wurtzite CdS [P63mc], H on S's site | HSE06 | minimum H–Cd interatomic distance in charge state +1: 1.94 Å | H dopant offset from the lattice site at q = +1: 0.66 Å